Calculated properties

Compound; System; Method; Remark; Bond dissociation energy (BDE) at 0 K [eV]
gas-phase dissociation Sc(SMe)3 → Sc(SMe)2 + SMe; -; PBE0-D3(BJ)//ωB97X-D3(BJ); not checked against measurements; 3.75
removal of SH from gaseous Ta(SH)5 to leave Ta(SH)4; -; CCSD(T)//ωB97X-D3(BJ); not checked against measurements; 2.57
gas-phase reaction TiCl3[N(SiMe3)2] → TiCl3 + N(SiMe3)2; hmds: bis(trimethylsilyl)amido; B2GP-PLYP-D3(BJ)//ωB97X-D3(BJ); not checked against measurements; 4.17
gas-phase dissociation BMe2(hfac) → BMe2 + hfac; hfac: hexafluoroacetylacetonato; B2GP-PLYP-D3(BJ)//ωB97X-D3(BJ); not checked against measurements; 5.72
homolysis of the WF5(thf)–F bond in gas-phase WF6(thf); thf: tetrahydrofuran; ωB97M-V//ωB97X-D3(BJ); not checked against measurements; 3.68
the gas-phase dissociation BMe2(tBu) → BMe(tBu) + CH3; -; r2SCAN-D4//ωB97X-D3(BJ); not checked against measurements; 4.06
Cr + C6H6 dissociation channel of the isolated Cr(C6H6) molecule; -; ωB97M-V//ωB97X-D3(BJ); not checked against measurements; 0.06
removal of NiPr2 from gaseous MoF5(NiPr2) to leave MoF5; -; B2GP-PLYP-D3(BJ)//ωB97X-D3(BJ); not checked against measurements; 2.39
gas-phase dissociation VPhCl3 → VCl3 + Ph; -; ωB97M-V//ωB97X-D3(BJ); not checked against measurements; 2.07
the gas-phase dissociation Ti(NHtBu)(OMe)3 → Ti(NHtBu)(OMe)2 + OCH3; -; PBE0-D3(BJ)//ωB97X-D3(BJ); not checked against measurements; 3.90
gas-phase dissociation BMe2(tBu) → BMe2 + tBu; -; ωB97M-V//ωB97X-D3(BJ); not checked against measurements; 4.02
Ni(OH)(hfac)(g) → Ni(OH)(g) + hfac(g); hfac: hexafluoroacetylacetonato; B2GP-PLYP-D3(BJ)//ωB97X-D3(BJ); "not checked against measurements; spin-contaminated; an electronic state is unsure"; 4.95